First-principles data

Calculations on tetragonal AgScSe₂ [I4₁/amd] with DFT (PBE) (remark: doubtful: the gap is so narrow that the bands may be inverted) yield a reciprocal of the direction-averaged inverse hole effective mass of 0.450 mₑ.

With DFT (PBE), we obtain for rhombohedral Zn₅S₄Se [R3m] a reciprocal of the direction-averaged inverse hole effective mass of 0.400 mₑ.

Calculations on monoclinic Al₂ScInN₄ [P2/m] (under uniaxial strain of +0.8% in the [001] direction) with SCAN (remark: doubtful) yield a reciprocal of the direction-averaged inverse hole effective mass of 0.571 mₑ.

With DFT (PBEsol), we obtain for trigonal Pb₃S₂Se [P3̄m1] (remark: doubtful) a reciprocal of the direction-averaged inverse hole effective mass of 0.118 mₑ.

With GLLB-SC, we obtain for Ta3VO10 [Pm] (+1.6% biaxial strain in the (001) plane) (remark: doubtful) a reciprocal of the direction-averaged inverse hole effective mass of 3.326 mₑ.

With r2SCAN meta-GGA, we obtain for monoclinic Cd₄ZnHgTe₆ [Pm] (under uniaxial strain of +1.5% in the [010] direction) a reciprocal of the direction-averaged inverse hole effective mass of 0.183 mₑ, a strain energy of 0.937 meV/atom and an applied uniaxial stress (σ > 0 for tension) of 0.629 GPa.

Calculations on SnSiO4 [P21] with revPBE (remark: doubtful) yield a reciprocal of the direction-averaged inverse hole effective mass of 5.715 mₑ.

With DFT-LDA, we obtain for trigonal In₂Ga₆TeSe₇ [P3m1] a reciprocal of the direction-averaged inverse hole effective mass of 0.129 mₑ.

With PW91, we obtain for monoclinic AlNbO₄ (under +5.4% shear between [001] and [010]) (remark: doubtful) a reciprocal of the direction-averaged inverse hole effective mass of 2.815 mₑ.

Calculations on monoclinic Al₄PAs₂Sb [Cm] with DFT (PBEsol) yield a reciprocal of the direction-averaged inverse hole effective mass of 0.243 mₑ.

Calculations on rhombohedral Sc₄InN₅ [R3̄m] (under biaxial strain of -2% in the (0001) plane) with DFT (PBE) yield a reciprocal of the direction-averaged inverse hole effective mass of 0.396 mₑ and an average in-plane stress (σxx + σyy)/2 (tensile > 0) of -9.684 GPa.

Calculations on a sheet of In4Se3S with LAK yield a reciprocal of the direction-averaged inverse hole effective mass of 3.717 mₑ.

Calculations on monoclinic CaPbHfTiO₆ [Pm] with r2SCAN meta-GGA (remark: doubtful: the cell's symmetry or starting geometry may have kept it from a lower structure) yield a reciprocal of the direction-averaged inverse hole effective mass of 1.691 mₑ.

Calculations on InAl4P5 [R3m] (-1% uniaxial strain along [0001]) with SCAN yield a reciprocal of the direction-averaged inverse hole effective mass of 0.389 mₑ, a strain energy of 1.073 meV/atom and an applied uniaxial stress (σ > 0 for tension) of -1.529 GPa.

With DFT (PBEsol), we obtain for monoclinic GeSiO₄ [P2₁] (under uniaxial strain of +1.6% in the [001] direction) (remark: doubtful) a reciprocal of the direction-averaged inverse hole effective mass of 2.774 mₑ.

With PBE+D3, we obtain for BAlAsSb [R3m] a reciprocal of the direction-averaged inverse hole effective mass of 0.214 mₑ, a Voigt–Reuss–Hill shear modulus of 55.16 GPa, a polycrystalline Young's modulus (Hill) of 133.7 GPa, an elastic modulus C11 of 155.7 GPa and an elastic modulus C12 of 35.87 GPa.